Relaxed structures from a DFT study of Mg on Si's site at the Si core of the basal 90° Shockley partial in SiC (P63mc)

They can include metastable forms and reference structures, such as a clean host or a free molecule. Learned potentials proposed many of the starting structures, and made any amorphous part.

The defect in the dipole's cell (C448MgSi447, charge -2), relaxed in r2SCAN:
896
Lattice="19.5527 -20.1928 -1.5565 17.7566 20.1928 1.5522 0 0 12.3107" pbc="T T T"
Si 8.976 -2.386 -0.185
C 8.891 -5.504 -0.063
C 17.581 -17.966 -0.014
Si 19.369 -17.342 -0.009
C 19.455 -15.449 -0.011
Si 15.935 -14.8 -0.011
Si 21.242 -14.822 -0.012
C 15.969 -12.907 -0.011
C 21.283 -12.92 -0.013
Si 14.204 -12.279 -0.011
Si 19.511 -12.287 -0.012
Si 24.853 -12.302 -0.021
C 14.204 -10.403 -0.012
C 19.52 -10.396 -0.012
C 24.866 -10.394 -0.016
Si 12.428 -9.794 -0.013
Si 17.742 -9.765 -0.011
Si 23.084 -9.749 -0.013
Si 28.433 -9.749 -0.019
C 12.411 -7.918 -0.019
C 17.718 -7.873 -0.01
C 23.074 -7.844 -0.01
C 28.446 -7.828 -0.012
Si 8.884 -7.354 -0.035
Si 14.171 -7.284 -0.012
Si 19.49 -7.238 -0.01
Si 24.86 -7.184 -0.012
Si 30.24 -7.205 -0.015
C 14.128 -5.407 -0.009
C 19.432 -5.35 -0.007
C 24.821 -5.289 -0.007
C 30.281 -5.309 -0.014
Si 10.645 -4.888 -0.019
Si 5.412 -4.812 -0.021
Si 15.874 -4.749 -0.007
Si 21.202 -4.701 -0.009
Si 32.092 -4.69 -0.008
Si 26.607 -4.563 0.043
C 10.653 -3.056 -0.009
C 5.496 -2.925 -0.019
C 15.77 -2.857 0.001
C 21.077 -2.807 -0.011
C 32.225 -2.79 0.006
Si 13.988 -2.254 0.003
Si 3.795 -2.237 0.01
Si 19.266 -2.197 -0.006
Si 24.672 -2.121 0.029
Si 30.424 -2.142 -0.045
C 13.781 -0.366 0.027
C 19.047 -0.311 -0.002
C 36.02 -0.304 -0.005
C 4.059 -0.344 0.071
Si 5.934 0.246 0.122
Si 11.99 0.229 0.07
C 26.457 -2.724 0.253
Si 27.145 0.55 0.352
Si 9.406 0.206 1.201
C 8.075 -3.027 1.362
Si 25.069 0.542 1.406
C 8.966 2.097 1.412
C 20.234 -17.979 1.533
Si 22.04 -17.36 1.536
C 22.12 -15.464 1.529
C 16.805 -15.434 1.527
Si 18.582 -14.809 1.527
Si 23.919 -14.846 1.521
C 13.324 -12.885 1.528
C 18.622 -12.913 1.527
C 23.953 -12.936 1.52
Si 16.855 -12.283 1.527
Si 22.178 -12.291 1.525
C 11.548 -10.412 1.527
C 16.859 -10.399 1.527
C 22.19 -10.393 1.526
C 27.54 -10.406 1.521
Si 9.772 -9.809 1.524
Si 15.083 -9.779 1.527
Si 20.409 -9.759 1.528
Si 25.761 -9.744 1.523
C 9.765 -7.943 1.511
C 15.061 -7.895 1.526
C 20.389 -7.861 1.529
C 25.764 -7.828 1.527
Si 11.53 -7.327 1.526
Si 16.824 -7.257 1.529
Si 22.169 -7.218 1.528
Si 27.554 -7.174 1.531
C 6.26 -5.455 1.515
C 11.509 -5.465 1.529
C 16.769 -5.371 1.532
C 22.114 -5.328 1.532
C 27.565 -5.271 1.546
Si 8.032 -4.877 1.457
Si 13.242 -4.788 1.529
Si 18.526 -4.724 1.532
Si 23.894 -4.659 1.527
Si 29.387 -4.656 1.524
C 2.897 -2.87 1.541
C 13.166 -2.897 1.541
C 18.406 -2.832 1.534
C 23.741 -2.771 1.545
C 29.459 -2.763 1.523
Si 6.376 -2.357 1.526
Si 11.396 -2.311 1.525
Si 16.609 -2.217 1.541
Si 21.931 -2.173 1.539
Si 33.142 -2.179 1.533
C 21.675 -0.288 1.537
C 33.372 -0.283 1.503
Si 19.888 0.328 1.543
Si 35.164 0.334 1.525
Si 29.916 0.375 1.516
C 14.378 2.178 1.55
C 19.715 2.223 1.544
Si 5.182 2.8 1.544
Si 10.751 2.76 1.514
Si 16.151 2.821 1.546
Si 21.463 2.865 1.542
Si 31.851 2.884 1.543
C 5.249 4.7 1.535
C 10.686 4.661 1.53
C 16.064 4.713 1.542
C 21.39 4.754 1.548
C 31.919 4.776 1.543
Si 7.056 5.313 1.508
Si 12.468 5.318 1.539
Si 17.836 5.355 1.543
Si 28.421 5.453 1.549
C 7.077 7.232 1.526
C 12.443 7.227 1.54
C 17.796 7.251 1.543
C 28.424 7.322 1.544
Si 10.653 7.859 1.537
Si 16.012 7.871 1.543
Si 21.34 7.889 1.545
Si 26.648 7.913 1.549
C 10.659 9.772 1.541
C 16.008 9.764 1.543
C 21.328 9.768 1.543
C 26.643 9.777 1.539
Si 14.23 10.403 1.543
Si 19.558 10.397 1.543
Si 24.868 10.383 1.54
C 14.257 12.307 1.546
C 19.574 12.288 1.544
C 24.867 12.252 1.535
Si 16.042 12.93 1.546
Si 21.349 12.9 1.542
C 16.105 14.823 1.549
C 21.394 14.782 1.542
Si 17.897 15.45 1.549
Si 27.622 -2.108 1.593
C 11.154 -0.421 1.591
C 1.351 -0.316 1.551
C 16.385 -0.331 1.559
Si 3.155 0.304 1.567
Si 14.568 0.285 1.582
C 3.355 2.196 1.55
C 30.081 2.281 1.558
C 24.897 2.402 1.554
Si 26.654 2.995 1.607
C 26.656 4.857 1.58
Si 23.142 5.408 1.555
C 23.114 7.289 1.55
C 18.019 17.346 1.556
Si 16.267 17.992 1.553
C 28.144 -0.24 1.725
C 6.748 -0.521 1.758
C 8.279 -0.526 2.472
Si 8.81 -2.357 2.905
Si 8.884 -7.341 3.046
C 8.88 -5.48 3.02
Si 10.619 -4.832 3.049
Si 24.681 -2.12 3.042
C 30.82 -0.254 3.012
C 24.399 -0.231 3.007
Si 7.941 2.723 2.971
C 7.954 4.644 3.025
C 17.576 -17.965 3.066
Si 19.365 -17.342 3.069
C 19.452 -15.448 3.067
Si 15.946 -14.786 3.067
Si 21.24 -14.82 3.066
C 15.976 -12.899 3.067
C 21.282 -12.919 3.064
Si 14.206 -12.282 3.068
Si 19.51 -12.287 3.066
Si 24.855 -12.305 3.057
C 14.205 -10.406 3.067
C 19.519 -10.396 3.067
C 24.867 -10.396 3.062
Si 12.431 -9.798 3.065
Si 17.741 -9.767 3.067
Si 28.433 -9.753 3.063
Si 23.086 -9.749 3.065
C 12.417 -7.928 3.06
C 17.717 -7.875 3.068
C 23.076 -7.841 3.067
C 28.446 -7.833 3.072
Si 14.173 -7.285 3.063
Si 19.489 -7.239 3.068
Si 24.863 -7.186 3.065
Si 30.238 -7.202 3.073
C 14.131 -5.408 3.064
C 19.43 -5.352 3.071
C 24.832 -5.281 3.066
C 30.271 -5.291 3.082
Si 5.413 -4.817 3.064
Si 15.873 -4.747 3.07
Si 21.198 -4.703 3.069
Si 32.092 -4.698 3.072
Si 26.63 -4.605 3.07
C 5.502 -2.939 3.072
C 10.576 -2.937 3.056
C 15.765 -2.853 3.077
C 21.063 -2.813 3.075
C 32.195 -2.804 3.077
C 26.575 -2.681 3.108
Si 3.791 -2.247 3.08
Si 13.978 -2.248 3.085
Si 19.257 -2.199 3.077
Si 30.409 -2.12 3.059
C 13.695 -0.366 3.14
C 3.978 -0.348 3.109
C 19.035 -0.314 3.075
C 36.01 -0.302 3.076
Si 5.768 0.243 3.145
Si 0.507 0.321 3.094
Si 17.242 0.311 3.087
Si 22.551 0.358 3.051
Si 32.56 0.353 3.051
C 6.069 2.133 3.066
C 11.659 2.12 3.086
C 17.064 2.205 3.083
C 22.346 2.25 3.084
C 32.71 2.252 3.077
Si 13.451 2.783 3.089
Si 18.821 2.843 3.08
Si 24.065 2.932 3.103
Si 34.481 2.867 3.076
Si 29.271 2.989 3.092
C 13.375 4.681 3.08
C 18.736 4.732 3.082
C 24.023 4.809 3.105
C 29.297 4.848 3.083
Si 9.758 5.283 3.064
Si 15.155 5.336 3.082
Si 20.497 5.374 3.084
Si 25.777 5.447 3.111
Si 31.066 5.43 3.082
C 9.757 7.209 3.074
C 15.121 7.238 3.081
C 20.46 7.265 3.084
C 25.766 7.316 3.094
Si 7.977 7.87 3.068
Si 13.333 7.862 3.081
Si 18.682 7.879 3.082
Si 23.991 7.905 3.088
Si 29.308 7.914 3.083
C 13.334 9.765 3.082
C 18.673 9.766 3.082
C 23.983 9.773 3.081
Si 11.554 10.42 3.081
Si 16.899 10.4 3.082
Si 22.211 10.391 3.081
C 11.576 12.335 3.087
C 16.923 12.297 3.084
C 22.219 12.272 3.08
Si 18.702 12.919 3.084
Si 23.992 12.868 3.073
Si 13.37 12.95 3.085
C 13.426 14.845 3.088
C 18.76 14.808 3.086
Si 20.543 15.428 3.084
Si 15.23 15.466 3.089
C 15.356 17.363 3.096
Si 18.919 17.98 3.095
Si 11.819 0.22 3.186
C 27.521 2.38 3.152
Si 27.869 0.558 3.43
Si 8.341 0.215 4.293
C 8.061 -3.007 4.496
Si 29.964 0.53 4.471
C 8.795 2.083 4.502
C 20.233 -17.977 4.607
Si 22.037 -17.357 4.61
C 22.119 -15.463 4.603
C 16.803 -15.436 4.606
Si 18.581 -14.811 4.607
Si 23.919 -14.845 4.596
C 13.321 -12.892 4.607
C 18.622 -12.914 4.606
C 23.953 -12.936 4.596
Si 16.855 -12.283 4.607
Si 22.178 -12.291 4.602
C 11.549 -10.412 4.604
C 16.858 -10.399 4.607
C 22.19 -10.392 4.604
C 27.539 -10.409 4.598
Si 9.773 -9.81 4.599
Si 15.083 -9.777 4.605
Si 20.409 -9.758 4.605
Si 25.761 -9.745 4.602
C 9.766 -7.945 4.584
C 15.06 -7.892 4.604
C 20.391 -7.859 4.607
C 25.762 -7.826 4.606
Si 11.528 -7.325 4.589
Si 16.823 -7.257 4.606
Si 22.172 -7.216 4.606
Si 27.549 -7.17 4.611
C 6.26 -5.461 4.597
C 11.507 -5.459 4.582
C 16.767 -5.372 4.609
C 22.122 -5.322 4.608
C 27.539 -5.246 4.622
Si 8.023 -4.868 4.556
Si 13.248 -4.799 4.603
Si 18.524 -4.725 4.61
Si 23.907 -4.66 4.606
Si 29.342 -4.603 4.606
C 2.902 -2.864 4.621
C 13.18 -2.918 4.613
C 18.399 -2.833 4.614
C 23.799 -2.76 4.6
C 29.348 -2.633 4.603
Si 11.415 -2.364 4.626
Si 6.38 -2.298 4.608
Si 16.607 -2.217 4.617
Si 21.945 -2.172 4.604
Si 33.13 -2.179 4.607
C 1.367 -0.316 4.641
C 16.397 -0.331 4.624
C 21.683 -0.29 4.582
C 33.365 -0.284 4.607
Si 14.592 0.287 4.64
Si 19.888 0.327 4.603
Si 35.159 0.334 4.617
Si 25.116 0.387 4.603
C 3.37 2.19 4.634
C 14.393 2.18 4.623
C 19.713 2.222 4.618
C 24.951 2.291 4.634
C 30.137 2.386 4.623
Si 10.682 2.687 4.598
Si 5.202 2.786 4.627
Si 16.158 2.825 4.621
Si 21.459 2.865 4.619
Si 31.886 2.929 4.618
C 10.653 4.62 4.609
C 5.256 4.69 4.615
C 16.068 4.714 4.62
C 21.387 4.754 4.623
C 31.938 4.806 4.619
Si 7.063 5.299 4.587
Si 12.451 5.297 4.616
Si 17.838 5.357 4.621
Si 23.136 5.418 4.629
Si 28.422 5.441 4.633
C 7.08 7.224 4.603
C 12.435 7.215 4.617
C 17.798 7.252 4.621
C 23.111 7.295 4.626
C 28.424 7.314 4.624
Si 10.652 7.858 4.614
Si 16.013 7.871 4.62
Si 21.337 7.891 4.623
Si 26.649 7.913 4.628
C 10.658 9.77 4.618
C 16.009 9.764 4.62
C 21.327 9.769 4.62
C 26.643 9.776 4.617
Si 14.231 10.405 4.62
Si 19.557 10.397 4.621
Si 24.869 10.385 4.618
C 14.258 12.308 4.623
C 19.574 12.287 4.622
C 24.868 12.256 4.612
Si 16.044 12.93 4.623
Si 21.348 12.899 4.62
C 16.106 14.823 4.626
C 21.394 14.78 4.621
Si 17.898 15.451 4.627
C 18.019 17.349 4.635
Si 16.266 17.993 4.632
Si 27.376 -2.059 4.672
C 6.596 -0.401 4.687
Si 3.183 0.3 4.666
Si 26.665 2.968 4.679
C 26.657 4.835 4.651
C 11.024 -0.534 4.836
C 26.891 -0.222 4.8
C 9.482 -0.554 5.513
Si 8.976 -2.386 5.971
C 17.581 -17.966 6.141
Si 19.368 -17.343 6.146
C 19.455 -15.449 6.145
Si 15.935 -14.8 6.145
Si 21.242 -14.822 6.143
C 15.969 -12.907 6.144
C 21.283 -12.92 6.141
Si 14.203 -12.279 6.145
Si 19.511 -12.287 6.143
Si 24.853 -12.303 6.135
C 14.203 -10.404 6.143
C 19.52 -10.396 6.144
C 24.865 -10.396 6.14
Si 12.428 -9.794 6.142
Si 17.742 -9.766 6.144
Si 28.434 -9.755 6.138
Si 23.085 -9.749 6.143
C 12.411 -7.918 6.137
C 17.718 -7.873 6.145
C 23.076 -7.841 6.145
C 28.446 -7.835 6.143
Si 8.884 -7.354 6.121
Si 14.17 -7.284 6.143
Si 19.49 -7.239 6.146
Si 24.862 -7.186 6.148
Si 30.238 -7.204 6.136
C 8.891 -5.504 6.092
C 14.128 -5.407 6.147
C 19.431 -5.35 6.147
C 30.27 -5.293 6.13
Si 10.645 -4.888 6.136
Si 5.412 -4.812 6.134
Si 15.873 -4.749 6.149
Si 21.2 -4.702 6.147
Si 32.086 -4.691 6.142
C 10.653 -3.056 6.146
C 5.497 -2.925 6.136
C 21.069 -2.809 6.142
C 32.177 -2.787 6.137
Si 19.26 -2.198 6.149
Si 30.373 -2.117 6.133
C 24.229 -0.257 6.106
C 36.02 -0.303 6.148
C 30.642 -0.221 6.083
Si 22.487 0.349 6.132
Si 32.491 0.363 6.126
C 11.686 2.121 6.141
Si 7.952 2.726 6.09
C 7.957 4.647 6.125
Si 9.758 5.286 6.144
Si 7.977 7.869 6.145
C 24.829 -5.28 6.153
Si 26.627 -4.607 6.186
C 15.769 -2.857 6.157
C 26.568 -2.682 6.215
Si 13.987 -2.254 6.159
Si 3.796 -2.237 6.165
Si 24.642 -2.119 6.171
C 13.78 -0.366 6.183
C 4.06 -0.344 6.226
C 19.045 -0.311 6.153
Si 11.989 0.229 6.226
Si 0.502 0.323 6.166
Si 17.237 0.31 6.166
C 6.1 2.142 6.183
C 17.061 2.204 6.162
C 22.339 2.249 6.153
C 32.697 2.253 6.156
C 27.508 2.355 6.231
Si 13.463 2.795 6.153
Si 18.821 2.84 6.159
Si 24.062 2.934 6.158
Si 29.262 2.936 6.18
Si 34.477 2.863 6.158
C 13.379 4.688 6.155
C 18.735 4.73 6.16
C 24.021 4.808 6.16
C 29.29 4.816 6.17
Si 15.158 5.339 6.157
Si 20.497 5.373 6.162
Si 25.779 5.441 6.183
Si 31.059 5.418 6.161
C 9.758 7.21 6.151
C 15.123 7.24 6.158
C 20.46 7.264 6.161
C 25.766 7.313 6.168
Si 13.333 7.86 6.155
Si 18.682 7.878 6.16
Si 23.992 7.904 6.163
Si 29.308 7.915 6.161
C 13.335 9.763 6.157
C 18.673 9.766 6.16
C 23.983 9.773 6.157
Si 11.556 10.416 6.157
Si 16.899 10.399 6.16
Si 22.211 10.391 6.159
C 11.58 12.329 6.16
C 16.924 12.296 6.161
C 22.219 12.271 6.158
Si 13.372 12.949 6.162
Si 18.703 12.919 6.161
Si 23.993 12.866 6.153
C 13.428 14.845 6.165
C 18.762 14.809 6.163
Si 20.545 15.431 6.163
Si 15.23 15.466 6.165
C 15.347 17.363 6.168
Si 18.924 17.98 6.174
Si 5.934 0.246 6.277
Si 27.165 0.531 6.537
Si 9.406 0.206 7.357
C 8.075 -3.027 7.518
Si 8.032 -4.877 7.612
Si 25.069 0.536 7.571
C 8.966 2.096 7.568
C 20.234 -17.979 7.688
Si 22.04 -17.36 7.691
C 22.12 -15.464 7.684
C 16.806 -15.434 7.683
Si 18.582 -14.809 7.682
Si 23.919 -14.847 7.676
C 13.325 -12.885 7.684
C 18.622 -12.913 7.682
C 23.953 -12.936 7.676
Si 16.855 -12.284 7.682
Si 22.178 -12.291 7.68
C 11.548 -10.412 7.682
C 16.859 -10.399 7.682
C 22.19 -10.393 7.681
C 27.54 -10.407 7.677
Si 9.772 -9.81 7.68
Si 15.083 -9.779 7.682
Si 20.409 -9.759 7.683
Si 25.761 -9.745 7.679
C 9.765 -7.943 7.667
C 15.061 -7.895 7.681
C 20.389 -7.861 7.684
C 25.763 -7.83 7.684
Si 11.53 -7.327 7.681
Si 16.824 -7.257 7.684
Si 22.168 -7.219 7.686
Si 27.554 -7.177 7.688
C 6.26 -5.455 7.671
C 11.509 -5.465 7.684
C 16.769 -5.371 7.687
C 22.113 -5.329 7.685
C 27.564 -5.277 7.695
Si 13.242 -4.788 7.685
Si 18.526 -4.725 7.687
Si 23.893 -4.662 7.694
Si 29.388 -4.659 7.69
C 2.897 -2.87 7.696
C 13.166 -2.897 7.697
C 18.406 -2.832 7.69
C 23.744 -2.773 7.683
C 29.463 -2.766 7.691
Si 6.376 -2.357 7.681
Si 11.396 -2.311 7.681
Si 16.609 -2.217 7.697
Si 21.932 -2.174 7.684
Si 33.143 -2.18 7.673
C 11.154 -0.421 7.747
C 1.351 -0.316 7.705
C 16.385 -0.331 7.714
C 21.678 -0.289 7.684
C 33.371 -0.283 7.653
Si 3.155 0.304 7.722
Si 14.568 0.285 7.738
Si 19.889 0.328 7.695
Si 35.163 0.334 7.678
Si 29.913 0.374 7.692
C 3.355 2.196 7.706
C 14.378 2.178 7.705
C 19.716 2.223 7.696
C 30.08 2.28 7.716
C 24.902 2.396 7.71
Si 5.182 2.8 7.699
Si 10.751 2.759 7.67
Si 16.151 2.821 7.701
Si 21.464 2.865 7.696
Si 31.85 2.884 7.701
C 5.249 4.7 7.69
C 10.686 4.66 7.685
C 16.064 4.713 7.698
C 21.39 4.753 7.7
C 31.919 4.776 7.699
C 26.659 4.852 7.73
Si 7.056 5.313 7.663
Si 12.468 5.317 7.694
Si 17.836 5.355 7.698
Si 23.142 5.408 7.706
Si 28.422 5.451 7.707
C 7.077 7.232 7.681
C 12.443 7.226 7.695
C 17.796 7.251 7.699
C 23.114 7.289 7.702
C 28.424 7.321 7.699
Si 10.654 7.857 7.692
Si 16.012 7.87 7.698
Si 21.34 7.889 7.7
Si 26.649 7.912 7.705
C 10.659 9.769 7.695
C 16.009 9.763 7.698
C 21.328 9.768 7.698
C 26.643 9.777 7.694
Si 14.23 10.402 7.697
Si 19.558 10.397 7.699
Si 24.868 10.383 7.696
C 14.258 12.305 7.699
C 19.575 12.288 7.699
C 24.867 12.252 7.69
Si 16.044 12.929 7.7
Si 21.349 12.899 7.697
C 16.107 14.822 7.701
C 21.394 14.782 7.698
Si 17.898 15.45 7.703
C 18.02 17.346 7.707
Si 16.27 17.993 7.703
Si 27.63 -2.115 7.77
Si 26.659 2.99 7.763
C 6.748 -0.521 7.913
C 28.145 -0.247 7.902
C 8.279 -0.526 8.627
C 26.474 -2.744 9.074
Si 8.81 -2.357 9.061
Si 7.941 2.723 9.127
C 17.577 -17.966 9.221
Si 19.365 -17.342 9.224
C 19.452 -15.448 9.222
Si 15.945 -14.788 9.223
Si 21.24 -14.821 9.221
C 15.976 -12.9 9.222
C 21.282 -12.919 9.219
Si 14.206 -12.281 9.224
Si 19.51 -12.287 9.221
Si 24.855 -12.304 9.213
C 14.206 -10.406 9.222
C 19.519 -10.396 9.222
C 24.867 -10.396 9.219
Si 12.431 -9.798 9.22
Si 17.741 -9.767 9.222
Si 23.084 -9.751 9.221
Si 28.433 -9.749 9.22
C 12.417 -7.928 9.215
C 17.717 -7.875 9.223
C 23.073 -7.847 9.223
C 28.446 -7.829 9.228
Si 8.883 -7.341 9.201
Si 14.173 -7.285 9.219
Si 19.489 -7.239 9.224
Si 24.859 -7.188 9.225
Si 30.241 -7.206 9.224
C 8.88 -5.48 9.175
C 14.131 -5.408 9.219
C 19.43 -5.351 9.226
C 24.821 -5.298 9.226
C 30.284 -5.313 9.225
Si 5.412 -4.817 9.22
Si 10.619 -4.833 9.205
Si 15.873 -4.747 9.226
Si 21.2 -4.703 9.226
Si 32.1 -4.699 9.221
Si 26.61 -4.581 9.214
C 5.501 -2.939 9.228
C 10.576 -2.937 9.211
C 15.767 -2.853 9.233
C 21.073 -2.812 9.227
C 32.247 -2.81 9.206
Si 3.79 -2.247 9.235
Si 13.979 -2.248 9.241
Si 19.264 -2.199 9.231
Si 24.708 -2.13 9.189
Si 30.465 -2.15 9.234
C 19.038 -0.314 9.228
C 30.827 -0.263 9.172
C 36.009 -0.302 9.229
C 24.388 -0.229 9.159
Si 0.506 0.321 9.248
Si 17.245 0.311 9.241
Si 22.553 0.357 9.204
Si 32.56 0.351 9.208
C 6.069 2.133 9.222
C 11.659 2.12 9.241
C 17.064 2.205 9.237
C 22.341 2.251 9.235
C 32.71 2.251 9.233
Si 13.451 2.783 9.245
Si 18.822 2.843 9.235
Si 34.481 2.866 9.232
C 7.953 4.644 9.181
C 13.375 4.681 9.236
C 18.736 4.732 9.236
C 29.299 4.848 9.24
Si 9.758 5.283 9.22
Si 15.156 5.336 9.238
Si 20.498 5.374 9.238
Si 31.065 5.429 9.239
C 9.757 7.209 9.229
C 15.122 7.238 9.237
C 20.461 7.265 9.238
C 25.767 7.314 9.247
Si 7.978 7.87 9.224
Si 13.333 7.861 9.236
Si 18.682 7.879 9.237
Si 23.992 7.904 9.241
Si 29.308 7.913 9.239
C 13.334 9.764 9.237
C 18.673 9.766 9.237
C 23.983 9.772 9.235
Si 11.554 10.42 9.233
Si 16.899 10.4 9.237
Si 22.211 10.391 9.236
C 11.576 12.334 9.234
C 16.923 12.297 9.239
C 22.219 12.272 9.235
Si 13.37 12.95 9.235
Si 18.702 12.919 9.239
Si 23.992 12.868 9.229
C 13.427 14.844 9.233
C 18.76 14.808 9.241
Si 20.543 15.428 9.239
Si 15.23 15.466 9.238
C 15.357 17.363 9.234
Si 18.919 17.98 9.248
C 13.695 -0.366 9.295
C 3.977 -0.348 9.265
Si 5.768 0.243 9.301
Si 11.82 0.22 9.342
C 27.524 2.385 9.299
Si 24.057 2.942 9.259
Si 29.267 2.986 9.251
C 24.02 4.816 9.252
Si 25.778 5.443 9.265
Si 27.832 0.549 9.629
Si 8.341 0.215 10.448
Si 29.954 0.508 10.628
C 9.766 -7.945 10.74
Si 11.529 -7.325 10.745
C 11.507 -5.459 10.737
Si 8.023 -4.868 10.711
C 8.06 -3.007 10.651
C 29.593 -2.733 10.747
C 21.683 -0.289 10.737
C 8.795 2.083 10.657
Si 7.063 5.299 10.742
C 20.233 -17.978 10.762
Si 22.037 -17.357 10.765
C 22.119 -15.463 10.758
C 16.804 -15.437 10.761
Si 18.581 -14.811 10.762
Si 23.919 -14.845 10.751
C 13.322 -12.891 10.762
C 18.622 -12.914 10.761
C 23.953 -12.936 10.751
Si 16.855 -12.284 10.762
Si 22.178 -12.291 10.757
C 11.549 -10.412 10.759
C 16.858 -10.399 10.762
C 22.19 -10.394 10.759
C 27.54 -10.408 10.754
Si 9.773 -9.811 10.754
Si 15.083 -9.777 10.76
Si 20.409 -9.758 10.761
Si 25.763 -9.74 10.757
C 15.061 -7.892 10.76
C 20.39 -7.859 10.762
C 25.765 -7.824 10.762
Si 16.823 -7.256 10.762
Si 22.171 -7.216 10.762
Si 27.549 -7.141 10.767
C 6.26 -5.461 10.752
C 16.769 -5.371 10.764
C 22.119 -5.322 10.763
C 27.546 -5.216 10.777
Si 13.248 -4.799 10.759
Si 18.526 -4.725 10.765
Si 23.908 -4.659 10.762
Si 29.387 -4.595 10.759
C 2.899 -2.864 10.776
C 13.18 -2.919 10.768
C 18.405 -2.832 10.768
C 23.808 -2.761 10.757
Si 11.416 -2.364 10.781
Si 6.38 -2.298 10.764
Si 16.611 -2.217 10.772
Si 21.963 -2.172 10.76
Si 33.146 -2.184 10.763
Mg 27.483 -2.101 10.826
C 6.596 -0.401 10.843
C 1.366 -0.316 10.796
C 16.399 -0.331 10.779
C 33.371 -0.287 10.761
Si 3.182 0.3 10.821
Si 14.594 0.287 10.796
Si 19.891 0.326 10.758
Si 35.161 0.333 10.772
Si 25.092 0.418 10.764
C 3.369 2.19 10.789
C 14.394 2.18 10.778
C 19.711 2.222 10.773
C 24.919 2.324 10.788
C 30.132 2.376 10.78
Si 10.682 2.687 10.753
Si 5.202 2.786 10.782
Si 16.159 2.824 10.776
Si 21.457 2.864 10.774
Si 31.88 2.923 10.775
Si 26.655 2.957 10.834
C 10.653 4.62 10.765
C 5.256 4.69 10.77
C 16.069 4.714 10.775
C 21.387 4.755 10.777
C 26.655 4.834 10.806
C 31.938 4.803 10.775
Si 12.451 5.298 10.771
Si 17.839 5.357 10.776
Si 23.136 5.42 10.783
Si 28.419 5.44 10.788
C 7.08 7.224 10.759
C 12.435 7.215 10.772
C 17.798 7.252 10.776
C 23.111 7.297 10.78
C 28.423 7.314 10.779
Si 10.652 7.859 10.769
Si 16.014 7.871 10.775
Si 21.338 7.892 10.778
Si 26.649 7.912 10.783
C 10.659 9.772 10.772
C 16.009 9.765 10.776
C 21.327 9.77 10.776
C 26.643 9.775 10.772
Si 14.23 10.405 10.775
Si 19.557 10.398 10.776
Si 24.869 10.384 10.773
C 14.256 12.309 10.776
C 19.574 12.288 10.777
C 24.868 12.256 10.767
Si 16.042 12.931 10.777
Si 21.348 12.899 10.775
C 16.104 14.824 10.779
C 21.393 14.78 10.776
Si 17.897 15.452 10.78
C 18.018 17.349 10.786
Si 16.264 17.993 10.782
C 11.024 -0.534 10.991
C 26.806 -0.082 10.971
C 9.482 -0.554 11.668
C 30.658 -0.231 12.236
Si 7.952 2.726 12.245
C 24.212 -0.252 12.27
Si 0.502 0.323 12.322
Si 17.239 0.31 12.321
Si 22.484 0.35 12.291
Si 32.494 0.359 12.28
C 6.099 2.142 12.338
C 11.686 2.121 12.297
C 17.062 2.204 12.318
C 22.33 2.252 12.311
C 32.699 2.251 12.311
Si 13.463 2.795 12.308
Si 18.822 2.84 12.315
Si 24.051 2.946 12.312
Si 29.257 2.941 12.334
Si 34.477 2.863 12.313
C 7.957 4.647 12.28
C 13.38 4.688 12.311
C 18.736 4.73 12.315
C 24.017 4.818 12.32
C 29.292 4.821 12.325
Si 9.758 5.287 12.299
Si 15.159 5.339 12.312
Si 20.499 5.373 12.317
Si 25.778 5.441 12.337
Si 31.059 5.42 12.315
C 9.758 7.212 12.306
C 15.123 7.24 12.313
C 20.461 7.264 12.317
C 25.766 7.313 12.324
Si 7.978 7.871 12.301
Si 13.334 7.861 12.31
Si 18.682 7.879 12.316
Si 23.992 7.903 12.32
Si 29.308 7.915 12.315
C 13.336 9.763 12.312
C 18.672 9.766 12.315
C 23.983 9.772 12.313
Si 11.556 10.417 12.312
Si 16.899 10.4 12.315
Si 22.211 10.391 12.314
C 11.581 12.327 12.316
C 16.922 12.298 12.316
C 22.219 12.271 12.313
Si 13.371 12.95 12.318
Si 18.701 12.92 12.316
Si 23.992 12.865 12.308
C 13.429 14.845 12.321
C 18.76 14.81 12.319
Si 20.543 15.431 12.318
Si 15.231 15.466 12.32
C 15.359 17.362 12.324
Si 18.92 17.98 12.329
C 27.507 2.383 12.403
